Relaxed structures from a DFT study of Ge at the Σ3 (112)[1-10] symmetric tilt grain boundary in fcc Rh

They can include metastable forms and reference structures, such as a clean host or a free molecule. Learned potentials proposed many of the starting structures, and made any amorphous part.

A periodic cell (1 Ge and 127 Rh atoms), relaxed in r2SCAN with the first 24 atoms held:
128
Lattice="5.3749 6.5829 0 -5.3749 6.5829 0 0 0 25.2378" pbc="T T T"
Rh 0.672 1.58 0.533
Rh -2.016 8.163 0.533
Rh 0.672 8.163 0.533
Rh 3.359 8.163 0.533
Rh -3.359 6.036 1.347
Rh -0.672 6.036 1.347
Rh 2.016 6.036 1.347
Rh 4.703 6.036 1.347
Rh -2.016 3.812 1.971
Rh 0.672 3.812 1.971
Rh -2.016 10.395 1.971
Rh 0.672 10.395 1.971
Rh -4.703 7.104 23.267
Rh -2.016 7.104 23.267
Rh 0.672 7.104 23.267
Rh 3.359 7.104 23.267
Rh -0.672 2.744 23.891
Rh 2.016 2.744 23.891
Rh -0.672 9.327 23.891
Rh 2.016 9.327 23.891
Rh -2.016 4.871 24.705
Rh 0.672 4.871 24.705
Rh 3.359 4.871 24.705
Rh 0.672 11.454 24.705
Rh -0.672 1.642 2.817
Rh -3.359 8.224 2.816
Rh -0.672 8.224 2.815
Rh 2.016 8.224 2.816
Rh -4.703 6.016 3.645
Rh -2.015 6.015 3.644
Rh 0.671 6.015 3.644
Rh 3.359 6.016 3.646
Rh -0.673 3.826 4.338
Rh 2.015 3.827 4.335
Rh -0.673 10.408 4.335
Rh 2.013 10.41 4.335
Rh -2.015 8.22 5.147
Rh 0.67 8.22 5.148
Rh 0.675 1.637 5.151
Rh 3.356 8.22 5.151
Rh -3.361 6.025 5.954
Rh -0.673 6.028 5.955
Rh 2.014 6.024 5.954
Rh 4.701 6.027 5.957
Rh -2.018 3.824 6.664
Rh 0.674 3.824 6.664
Rh -2.014 10.404 6.671
Rh 0.67 10.404 6.671
Rh -0.674 1.635 7.465
Rh -3.366 8.212 7.463
Rh -0.673 8.213 7.47
Rh 2.018 8.212 7.463
Rh -4.701 6.024 8.287
Rh -2.011 6.024 8.287
Rh 0.666 6.024 8.287
Rh 3.356 6.024 8.287
Rh -0.673 3.83 8.973
Rh 2.014 3.834 8.979
Rh -0.673 10.414 8.987
Rh 2.014 10.417 8.979
Rh 0.668 1.634 9.797
Rh -2.03 8.199 9.8
Rh 0.683 8.199 9.798
Rh 3.36 8.217 9.797
Rh -3.365 6.045 10.649
Rh 2.019 6.043 10.648
Rh 4.701 6.035 10.647
Rh -0.673 6.051 10.659
Rh -2.02 3.825 11.276
Rh 0.674 3.825 11.276
Rh -2.002 10.384 11.293
Rh 0.656 10.385 11.291
Rh -0.674 1.696 12.089
Rh -3.398 8.278 12.079
Ge -0.674 8.274 12.073
Rh 2.05 8.278 12.079
Rh -3.367 5.004 13.156
Rh -0.675 4.988 13.159
Rh 2.017 5.004 13.156
Rh -0.675 11.609 13.164
Rh -2.011 7.157 13.928
Rh 0.664 7.156 13.929
Rh -4.696 7.131 13.976
Rh 3.348 7.131 13.976
Rh -0.674 2.775 14.593
Rh 2.007 2.779 14.587
Rh -0.674 9.377 14.622
Rh 2.02 9.361 14.586
Rh -2.016 4.948 15.434
Rh 0.668 4.948 15.435
Rh 3.354 4.945 15.445
Rh 0.673 11.528 15.445
Rh -0.674 7.161 16.244
Rh -3.357 7.152 16.266
Rh 2.009 7.152 16.266
Rh 4.701 7.151 16.265
Rh -2.018 2.756 16.954
Rh 0.671 2.756 16.955
Rh -2.02 9.336 16.965
Rh 0.673 9.336 16.966
Rh -3.359 4.944 17.771
Rh -0.674 4.946 17.765
Rh 2.012 4.943 17.771
Rh -0.674 11.524 17.773
Rh -4.702 7.134 18.569
Rh -2.014 7.132 18.573
Rh 0.669 7.132 18.573
Rh 3.356 7.134 18.569
Rh -0.674 2.752 19.283
Rh 2.014 2.752 19.286
Rh -0.674 9.333 19.289
Rh 2.014 9.335 19.286
Rh -2.015 4.941 20.088
Rh 0.67 4.941 20.089
Rh 3.358 4.943 20.09
Rh 0.671 11.525 20.09
Rh -3.359 7.128 20.9
Rh -0.672 7.128 20.904
Rh 2.015 7.128 20.9
Rh 4.702 7.129 20.897
Rh -2.015 2.731 21.595
Rh 0.671 2.732 21.595
Rh -2.017 9.315 21.595
Rh 0.672 9.315 21.595
Rh -3.36 4.938 22.423
Rh -0.672 4.938 22.423
Rh 2.015 4.938 22.423
Rh -0.672 11.522 22.422

A periodic cell (1 Ge and 127 Rh atoms), relaxed in r2SCAN with the first 24 atoms held:
128
Lattice="5.3749 6.5829 0 -5.3749 6.5829 0 0 0 25.2378" pbc="T T T"
Rh 0.672 1.58 0.533
Rh -2.016 8.163 0.533
Rh 0.672 8.163 0.533
Rh 3.359 8.163 0.533
Rh -3.359 6.036 1.347
Rh -0.672 6.036 1.347
Rh 2.016 6.036 1.347
Rh 4.703 6.036 1.347
Rh -2.016 3.812 1.971
Rh 0.672 3.812 1.971
Rh -2.016 10.395 1.971
Rh 0.672 10.395 1.971
Rh -4.703 7.104 23.267
Rh -2.016 7.104 23.267
Rh 0.672 7.104 23.267
Rh 3.359 7.104 23.267
Rh -0.672 2.744 23.891
Rh 2.016 2.744 23.891
Rh -0.672 9.327 23.891
Rh 2.016 9.327 23.891
Rh -2.016 4.871 24.705
Rh 0.672 4.871 24.705
Rh 3.359 4.871 24.705
Rh 0.672 11.454 24.705
Rh -0.672 1.646 2.815
Rh -3.358 8.229 2.816
Rh -0.672 8.229 2.816
Rh 2.015 8.229 2.815
Rh -4.705 6.024 3.644
Rh -2.016 6.023 3.643
Rh 0.673 6.023 3.644
Rh 3.36 6.021 3.645
Rh -0.671 3.836 4.339
Rh 2.016 3.834 4.335
Rh -0.674 10.417 4.335
Rh 2.012 10.419 4.339
Rh 0.671 1.647 5.147
Rh 0.671 8.229 5.146
Rh 3.358 8.231 5.149
Rh -2.016 8.233 5.155
Rh -3.362 6.043 5.952
Rh -0.673 6.043 5.952
Rh 2.014 6.039 5.957
Rh 4.701 6.04 5.957
Rh -2.016 3.844 6.666
Rh 0.669 3.84 6.657
Rh -2.016 10.422 6.677
Rh 0.673 10.423 6.656
Rh -0.672 1.648 7.469
Rh -3.36 8.235 7.468
Rh -0.674 8.236 7.468
Rh 2.011 8.231 7.469
Rh -4.702 6.045 8.29
Rh -2.016 6.038 8.283
Rh 0.67 6.044 8.29
Rh 3.359 6.037 8.284
Rh -0.678 3.856 8.963
Rh 2.009 3.855 9.005
Rh -0.67 10.439 9.005
Rh 2.017 10.44 8.964
Rh 0.668 1.651 9.801
Rh -2.017 8.229 9.789
Rh 0.672 8.232 9.801
Rh 3.357 8.228 9.806
Rh -3.357 6.082 10.664
Rh -0.678 6.082 10.663
Rh 2.015 6.061 10.65
Rh 4.701 6.062 10.651
Rh -2.017 3.845 11.269
Rh 0.615 3.834 11.262
Ge -2.018 10.416 11.258
Rh 0.725 10.416 11.262
Rh -0.682 1.711 12.094
Rh -3.372 8.347 12.078
Rh -0.665 8.348 12.078
Rh 2.02 8.294 12.095
Rh 2.029 4.956 13.129
Rh -0.691 11.537 13.128
Rh -3.37 4.989 13.157
Rh -0.667 4.989 13.157
Rh -2.017 7.121 13.934
Rh 3.358 7.09 13.949
Rh -4.697 7.113 13.952
Rh 0.663 7.112 13.953
Rh 2.01 2.732 14.623
Rh -0.676 2.753 14.59
Rh -0.672 9.316 14.623
Rh 2.014 9.335 14.591
Rh -2.018 4.922 15.43
Rh 0.67 4.92 15.433
Rh 3.357 4.911 15.421
Rh 0.669 11.502 15.433
Rh 2.012 7.125 16.25
Rh 4.703 7.125 16.249
Rh -3.36 7.126 16.258
Rh -0.675 7.126 16.258
Rh -2.017 2.732 16.951
Rh 0.668 2.731 16.959
Rh -2.018 9.315 16.963
Rh 0.672 9.314 16.959
Rh -3.363 4.923 17.762
Rh -0.672 4.923 17.762
Rh 2.015 4.923 17.765
Rh -0.674 11.505 17.765
Rh -4.706 7.114 18.568
Rh -2.016 7.115 18.57
Rh 0.673 7.114 18.568
Rh 3.359 7.115 18.562
Rh -0.675 2.736 19.285
Rh 2.013 2.737 19.286
Rh -0.672 9.319 19.287
Rh 2.015 9.318 19.285
Rh -2.016 4.928 20.083
Rh 0.671 4.928 20.087
Rh 3.359 4.93 20.086
Rh 0.672 11.511 20.087
Rh -3.36 7.118 20.9
Rh -0.673 7.118 20.9
Rh 2.014 7.118 20.898
Rh 4.703 7.117 20.898
Rh -2.016 2.723 21.595
Rh 0.67 2.724 21.595
Rh -2.016 9.307 21.594
Rh 0.673 9.306 21.595
Rh -3.36 4.933 22.421
Rh -0.671 4.934 22.421
Rh 2.015 4.934 22.421
Rh -0.672 11.516 22.422

A periodic cell (1 Ge and 127 Rh atoms), relaxed in r2SCAN with the first 24 atoms held:
128
Lattice="5.3749 6.5829 0 -5.3749 6.5829 0 0 0 25.2378" pbc="T T T"
Rh 0.672 1.58 0.533
Rh -2.016 8.163 0.533
Rh 0.672 8.163 0.533
Rh 3.359 8.163 0.533
Rh -3.359 6.036 1.347
Rh -0.672 6.036 1.347
Rh 2.016 6.036 1.347
Rh 4.703 6.036 1.347
Rh -2.016 3.812 1.971
Rh 0.672 3.812 1.971
Rh -2.016 10.395 1.971
Rh 0.672 10.395 1.971
Rh -4.703 7.104 23.267
Rh -2.016 7.104 23.267
Rh 0.672 7.104 23.267
Rh 3.359 7.104 23.267
Rh -0.672 2.744 23.891
Rh 2.016 2.744 23.891
Rh -0.672 9.327 23.891
Rh 2.016 9.327 23.891
Rh -2.016 4.871 24.705
Rh 0.672 4.871 24.705
Rh 3.359 4.871 24.705
Rh 0.672 11.454 24.705
Rh -0.672 1.644 2.814
Rh -3.361 8.229 2.813
Rh -0.672 8.227 2.812
Rh 2.018 8.229 2.813
Rh -4.705 6.022 3.641
Rh -2.017 6.022 3.646
Rh 0.673 6.022 3.646
Rh 3.36 6.022 3.64
Rh -0.673 3.832 4.334
Rh 2.014 3.833 4.332
Rh -0.673 10.418 4.333
Rh 2.015 10.416 4.332
Rh 0.671 1.647 5.149
Rh -2.015 8.231 5.144
Rh 0.671 8.232 5.144
Rh 3.359 8.229 5.149
Rh -3.355 6.04 5.94
Rh 2.008 6.04 5.939
Rh -0.673 6.046 5.955
Rh 4.701 6.04 5.953
Rh -2.016 3.839 6.663
Rh 0.672 3.839 6.663
Rh -2.015 10.42 6.657
Rh 0.671 10.421 6.657
Rh -0.673 1.646 7.471
Rh -3.359 8.227 7.467
Rh -0.673 8.226 7.47
Rh 2.014 8.226 7.467
Rh -4.71 6.038 8.278
Rh -2.02 6.047 8.279
Rh 0.675 6.047 8.279
Rh 3.366 6.037 8.28
Rh -0.674 3.864 8.973
Rh 2.015 3.858 8.968
Rh -0.673 10.428 8.959
Rh 2.012 10.441 8.967
Rh 0.679 1.655 9.8
Rh -2.019 8.233 9.805
Rh 0.672 8.234 9.803
Rh 3.349 8.238 9.799
Rh -3.365 6.06 10.642
Rh 2.017 6.061 10.644
Rh -0.674 6.071 10.66
Ge 4.701 6.113 10.702
Rh -2.018 3.841 11.266
Rh 0.67 3.841 11.265
Rh -2.021 10.439 11.259
Rh 0.672 10.439 11.258
Rh -0.674 1.703 12.096
Rh -3.36 8.309 12.096
Rh -0.673 8.313 12.084
Rh 2.011 8.31 12.096
Rh -3.361 4.981 13.162
Rh -0.674 4.984 13.156
Rh 2.012 4.981 13.163
Rh -0.674 11.559 13.168
Rh -4.691 7.117 13.972
Rh -2.012 7.118 13.96
Rh 0.665 7.118 13.96
Rh 3.344 7.118 13.972
Rh -0.674 2.753 14.591
Rh 2.014 2.757 14.601
Rh -0.674 9.333 14.61
Rh 2.012 9.34 14.601
Rh -2.018 4.926 15.438
Rh 0.67 4.926 15.438
Rh 3.359 4.927 15.445
Rh 0.668 11.51 15.445
Rh -3.358 7.133 16.266
Rh -0.674 7.135 16.262
Rh 2.011 7.133 16.265
Rh 4.701 7.136 16.26
Rh -2.016 2.739 16.96
Rh 0.669 2.739 16.96
Rh -2.017 9.322 16.964
Rh 0.671 9.323 16.964
Rh -3.359 4.928 17.774
Rh -0.673 4.929 17.77
Rh 2.012 4.928 17.774
Rh -0.673 11.511 17.774
Rh -4.703 7.119 18.573
Rh -2.016 7.119 18.574
Rh 0.671 7.119 18.574
Rh 3.358 7.119 18.573
Rh -0.673 2.74 19.288
Rh 2.013 2.741 19.288
Rh -0.673 9.323 19.29
Rh 2.015 9.323 19.289
Rh -2.016 4.932 20.092
Rh 0.671 4.933 20.092
Rh 3.358 4.933 20.092
Rh 0.671 11.516 20.092
Rh -3.359 7.121 20.903
Rh -0.672 7.121 20.904
Rh 2.015 7.121 20.904
Rh 4.702 7.121 20.903
Rh -2.016 2.726 21.596
Rh 0.671 2.725 21.596
Rh -2.016 9.309 21.596
Rh 0.672 9.309 21.596
Rh -3.359 4.934 22.424
Rh -0.672 4.934 22.424
Rh 2.015 4.934 22.424
Rh -0.673 11.518 22.423

A periodic cell (1 Ge and 127 Rh atoms), relaxed in r2SCAN with the first 24 atoms held:
128
Lattice="5.3749 6.5829 0 -5.3749 6.5829 0 0 0 25.2378" pbc="T T T"
Rh 0.672 1.58 0.533
Rh -2.016 8.163 0.533
Rh 0.672 8.163 0.533
Rh 3.359 8.163 0.533
Rh -3.359 6.036 1.347
Rh -0.672 6.036 1.347
Rh 2.016 6.036 1.347
Rh 4.703 6.036 1.347
Rh -2.016 3.812 1.971
Rh 0.672 3.812 1.971
Rh -2.016 10.395 1.971
Rh 0.672 10.395 1.971
Rh -4.703 7.104 23.267
Rh -2.016 7.104 23.267
Rh 0.672 7.104 23.267
Rh 3.359 7.104 23.267
Rh -0.672 2.744 23.891
Rh 2.016 2.744 23.891
Rh -0.672 9.327 23.891
Rh 2.016 9.327 23.891
Rh -2.016 4.871 24.705
Rh 0.672 4.871 24.705
Rh 3.359 4.871 24.705
Rh 0.672 11.454 24.705
Rh -0.672 1.646 2.818
Rh -3.36 8.224 2.814
Rh -0.672 8.23 2.818
Rh 2.016 8.225 2.813
Rh -4.704 6.02 3.649
Rh -2.017 6.024 3.644
Rh 0.673 6.023 3.643
Rh 3.36 6.02 3.649
Rh -0.673 3.838 4.336
Rh 2.009 3.832 4.324
Rh -0.673 10.416 4.338
Rh 2.02 10.415 4.325
Rh -2.014 8.231 5.148
Rh 0.668 8.23 5.148
Rh 0.673 1.646 5.151
Rh 3.357 8.228 5.151
Rh -3.359 6.04 5.959
Rh -0.673 6.032 5.95
Rh 2.012 6.04 5.958
Rh 4.702 6.03 5.96
Rh -2.015 3.835 6.66
Rh 0.67 3.835 6.66
Rh -2.022 10.415 6.671
Rh 0.677 10.415 6.67
Rh -0.673 1.64 7.476
Rh -3.36 8.233 7.465
Rh -0.674 8.235 7.482
Rh 2.013 8.233 7.466
Rh -4.711 6.029 8.302
Rh -2.018 6.042 8.281
Rh 0.675 6.042 8.281
Rh 3.367 6.028 8.301
Rh -0.673 3.855 8.976
Rh 1.986 3.852 8.973
Ge -0.673 10.436 8.96
Rh 2.042 10.436 8.973
Rh 0.668 1.648 9.81
Rh -2.021 8.226 9.8
Rh 0.673 8.226 9.8
Rh 3.359 8.231 9.809
Rh -0.673 6.061 10.645
Rh -3.361 6.066 10.656
Rh 2.014 6.066 10.655
Rh 4.702 6.1 10.685
Rh -2.001 10.433 11.239
Rh 0.654 10.433 11.239
Rh -2.021 3.837 11.276
Rh 0.674 3.837 11.276
Rh -0.675 1.726 12.095
Rh -3.359 8.305 12.087
Rh -0.674 8.301 12.084
Rh 2.012 8.304 12.087
Rh -3.364 4.993 13.15
Rh 2.016 4.993 13.15
Rh -0.674 11.574 13.15
Rh -0.675 4.996 13.15
Rh -4.706 7.122 13.962
Rh -2.019 7.119 13.957
Rh 0.672 7.119 13.957
Rh 3.36 7.122 13.962
Rh -0.674 2.765 14.591
Rh 2.014 2.762 14.593
Rh -0.674 9.342 14.592
Rh 2.012 9.345 14.594
Rh -2.018 4.931 15.432
Rh 0.67 4.932 15.432
Rh 3.356 4.929 15.432
Rh 0.671 11.512 15.433
Rh -3.361 7.138 16.259
Rh -0.674 7.135 16.259
Rh 2.014 7.138 16.259
Rh 4.701 7.137 16.258
Rh -2.018 2.743 16.955
Rh 0.671 2.743 16.954
Rh -2.016 9.324 16.954
Rh 0.669 9.324 16.954
Rh -3.361 4.931 17.766
Rh -0.673 4.931 17.768
Rh 2.014 4.931 17.766
Rh -0.673 11.514 17.767
Rh -4.704 7.123 18.57
Rh -2.017 7.123 18.57
Rh 0.671 7.122 18.57
Rh 3.359 7.123 18.57
Rh -0.674 2.744 19.284
Rh 2.014 2.743 19.285
Rh -0.673 9.326 19.285
Rh 2.014 9.326 19.285
Rh -2.017 4.934 20.087
Rh 0.672 4.934 20.088
Rh 3.359 4.934 20.088
Rh 0.671 11.517 20.088
Rh -3.36 7.122 20.901
Rh -0.673 7.122 20.902
Rh 2.015 7.123 20.901
Rh 4.702 7.122 20.9
Rh -2.016 2.727 21.594
Rh 0.671 2.727 21.594
Rh -2.016 9.31 21.594
Rh 0.671 9.31 21.594
Rh -3.359 4.935 22.422
Rh -0.672 4.935 22.423
Rh 2.015 4.936 22.422
Rh -0.672 11.518 22.422

A periodic cell (1 Ge and 127 Rh atoms), relaxed in r2SCAN with the first 24 atoms held:
128
Lattice="5.3749 6.5829 0 -5.3749 6.5829 0 0 0 25.2378" pbc="T T T"
Rh 0.672 1.58 0.533
Rh -2.016 8.163 0.533
Rh 0.672 8.163 0.533
Rh 3.359 8.163 0.533
Rh -3.359 6.036 1.347
Rh -0.672 6.036 1.347
Rh 2.016 6.036 1.347
Rh 4.703 6.036 1.347
Rh -2.016 3.812 1.971
Rh 0.672 3.812 1.971
Rh -2.016 10.395 1.971
Rh 0.672 10.395 1.971
Rh -4.703 7.104 23.267
Rh -2.016 7.104 23.267
Rh 0.672 7.104 23.267
Rh 3.359 7.104 23.267
Rh -0.672 2.744 23.891
Rh 2.016 2.744 23.891
Rh -0.672 9.327 23.891
Rh 2.016 9.327 23.891
Rh -2.016 4.871 24.705
Rh 0.672 4.871 24.705
Rh 3.359 4.871 24.705
Rh 0.672 11.454 24.705
Rh -0.67 1.644 2.817
Rh -3.358 8.228 2.814
Rh -0.673 8.229 2.814
Rh 2.014 8.227 2.817
Rh -4.703 6.02 3.643
Rh -2.016 6.023 3.648
Rh 0.671 6.02 3.643
Rh 3.359 6.023 3.646
Rh -0.674 3.835 4.33
Rh 2.015 3.833 4.337
Rh -0.674 10.416 4.337
Rh 2.015 10.418 4.331
Rh 0.667 1.647 5.139
Rh -2.017 8.229 5.149
Rh 0.674 8.23 5.139
Rh 3.358 8.233 5.15
Rh -3.358 6.041 5.954
Rh -0.677 6.041 5.954
Rh 2.011 6.038 5.956
Rh 4.704 6.039 5.956
Rh -2.015 3.829 6.665
Rh 0.668 3.836 6.663
Rh -2.015 10.417 6.667
Rh 0.676 10.419 6.663
Rh -0.673 1.645 7.468
Rh -3.365 8.226 7.477
Rh -0.669 8.226 7.477
Rh 2.014 8.228 7.468
Rh -4.7 6.044 8.28
Rh 0.668 6.045 8.279
Rh 3.359 6.041 8.293
Rh -2.016 6.054 8.308
Rh -0.674 3.852 8.973
Rh 2.012 3.851 8.974
Rh -0.671 10.433 8.975
Rh 2.015 10.435 8.973
Rh 0.667 1.641 9.807
Ge -2.018 8.212 9.778
Rh 0.674 8.224 9.806
Rh 3.358 8.227 9.808
Rh -0.664 6.053 10.649
Rh -3.37 6.054 10.651
Rh 2.016 6.06 10.656
Rh 4.7 6.061 10.656
Rh -2.017 3.835 11.266
Rh 0.674 3.829 11.277
Rh -2.016 10.401 11.25
Rh 0.666 10.412 11.277
Rh -0.672 1.709 12.093
Rh -3.362 8.301 12.08
Rh -0.672 8.299 12.079
Rh 2.013 8.292 12.092
Rh -3.36 4.987 13.154
Rh -0.676 4.988 13.154
Rh 2.019 4.985 13.155
Rh -0.68 11.568 13.155
Rh -4.701 7.116 13.962
Rh -2.017 7.121 13.953
Rh 0.668 7.116 13.962
Rh 3.358 7.112 13.96
Rh -0.673 2.757 14.595
Rh 2.014 2.758 14.599
Rh -0.673 9.341 14.599
Rh 2.013 9.339 14.595
Rh -2.017 4.928 15.434
Rh 0.67 4.927 15.435
Rh 3.358 4.927 15.438
Rh 0.67 11.51 15.434
Rh -3.361 7.136 16.26
Rh -0.673 7.136 16.259
Rh 2.014 7.134 16.26
Rh 4.702 7.134 16.26
Rh -2.017 2.739 16.956
Rh 0.67 2.74 16.957
Rh -2.017 9.322 16.958
Rh 0.671 9.323 16.957
Rh -3.361 4.929 17.767
Rh -0.673 4.929 17.767
Rh 2.014 4.929 17.769
Rh -0.673 11.512 17.769
Rh -4.703 7.12 18.571
Rh -2.016 7.12 18.572
Rh 0.671 7.121 18.571
Rh 3.359 7.12 18.571
Rh -0.674 2.741 19.286
Rh 2.015 2.74 19.285
Rh -0.674 9.324 19.285
Rh 2.014 9.324 19.286
Rh -2.016 4.932 20.089
Rh 0.671 4.933 20.089
Rh 3.359 4.933 20.089
Rh 0.672 11.515 20.089
Rh -3.36 7.121 20.902
Rh -0.672 7.121 20.902
Rh 2.015 7.121 20.901
Rh 4.703 7.121 20.901
Rh -2.016 2.727 21.594
Rh 0.671 2.727 21.595
Rh -2.015 9.309 21.595
Rh 0.672 9.31 21.595
Rh -3.359 4.935 22.423
Rh -0.672 4.935 22.423
Rh 2.016 4.935 22.422
Rh -0.672 11.518 22.423

A periodic cell (1 Ge and 128 Rh atoms), relaxed in r2SCAN with the first 24 atoms held:
129
Lattice="5.3749 6.5829 0 -5.3749 6.5829 0 0 0 25.2378" pbc="T T T"
Rh 0.672 1.58 0.533
Rh -2.016 8.163 0.533
Rh 0.672 8.163 0.533
Rh 3.359 8.163 0.533
Rh -3.359 6.036 1.347
Rh -0.672 6.036 1.347
Rh 2.016 6.036 1.347
Rh 4.703 6.036 1.347
Rh -2.016 3.812 1.971
Rh 0.672 3.812 1.971
Rh -2.016 10.395 1.971
Rh 0.672 10.395 1.971
Rh -4.703 7.104 23.267
Rh -2.016 7.104 23.267
Rh 0.672 7.104 23.267
Rh 3.359 7.104 23.267
Rh -0.672 2.744 23.891
Rh 2.016 2.744 23.891
Rh -0.672 9.327 23.891
Rh 2.016 9.327 23.891
Rh -2.016 4.871 24.705
Rh 0.672 4.871 24.705
Rh 3.359 4.871 24.705
Rh 0.672 11.454 24.705
Rh -0.672 1.651 2.802
Rh -3.359 8.235 2.802
Rh -0.672 8.233 2.804
Rh 2.015 8.233 2.803
Rh -4.703 6.028 3.614
Rh -2.017 6.029 3.619
Rh 0.672 6.03 3.626
Rh 3.36 6.03 3.62
Rh -0.674 3.842 4.312
Rh 2.015 3.843 4.312
Rh -0.672 10.424 4.311
Rh 2.013 10.424 4.311
Rh 0.671 1.66 5.125
Rh -2.016 8.241 5.126
Rh 0.671 8.241 5.126
Rh 3.358 8.241 5.126
Rh -3.373 6.05 5.895
Rh 4.713 6.05 5.895
Rh -0.677 6.055 5.908
Rh 2.018 6.056 5.908
Rh -2.023 3.849 6.624
Rh 0.671 3.85 6.624
Rh -2.01 10.432 6.623
Rh 0.671 10.436 6.629
Rh -0.67 1.668 7.435
Rh -3.364 8.25 7.435
Rh -0.671 8.25 7.448
Rh 2.012 8.25 7.448
Rh -4.704 6.07 8.237
Rh -2.049 6.071 8.167
Rh 0.671 6.067 8.19
Rh 3.39 6.071 8.168
Rh -0.676 3.869 8.913
Rh 2.016 3.87 8.913
Rh -0.667 10.461 8.933
Rh 2.006 10.461 8.933
Rh 0.67 1.668 9.785
Rh -2.036 8.259 9.764
Rh 0.669 8.271 9.782
Rh 3.376 8.259 9.764
Rh -0.803 6.02 10.429
Rh 2.142 6.021 10.429
Rh -3.382 6.099 10.621
Rh 4.721 6.1 10.622
Rh -2.039 3.861 11.204
Rh 0.67 3.852 11.227
Rh -1.997 10.444 11.205
Rh 0.669 10.471 11.23
Rh -0.678 1.746 12.097
Ge 0.669 6.424 12.14
Rh -3.357 8.327 12.096
Rh -0.718 8.429 12.16
Rh 2.057 8.429 12.16
Rh -0.773 4.833 13.211
Rh 2.112 4.834 13.212
Rh -3.369 4.979 13.162
Rh -0.668 11.562 13.162
Rh -4.705 7.115 13.963
Rh -2.021 7.115 14.005
Rh 3.362 7.116 14.005
Rh 0.671 7.284 14.238
Rh -0.662 2.72 14.677
Rh 2.002 2.72 14.677
Rh -0.706 9.385 14.664
Rh 2.045 9.385 14.664
Rh -2.014 4.936 15.493
Rh 0.67 4.922 15.504
Rh 3.353 4.938 15.494
Rh 0.669 11.526 15.471
Rh -3.366 7.126 16.299
Rh 4.707 7.127 16.299
Rh -0.71 7.125 16.357
Rh 2.05 7.125 16.357
Rh -2.012 2.743 17.014
Rh 0.671 2.732 17.013
Rh -2.022 9.327 17.013
Rh 0.67 9.328 17.004
Rh -3.368 4.927 17.81
Rh -0.678 4.928 17.817
Rh 2.02 4.928 17.817
Rh -0.666 11.51 17.81
Rh -4.704 7.118 18.607
Rh -2.031 7.123 18.623
Rh 0.671 7.122 18.618
Rh 3.373 7.123 18.624
Rh -0.671 2.741 19.323
Rh 2.013 2.742 19.324
Rh -0.673 9.324 19.319
Rh 2.015 9.325 19.319
Rh -2.019 4.932 20.119
Rh 0.671 4.933 20.117
Rh 3.361 4.932 20.119
Rh 0.671 11.515 20.122
Rh -3.363 7.12 20.932
Rh -0.674 7.122 20.925
Rh 2.017 7.122 20.925
Rh 4.706 7.12 20.933
Rh -2.016 2.725 21.614
Rh 0.672 2.727 21.616
Rh -2.015 9.308 21.614
Rh 0.672 9.307 21.613
Rh -3.36 4.933 22.438
Rh -0.673 4.934 22.436
Rh 2.016 4.935 22.436
Rh -0.672 11.516 22.439
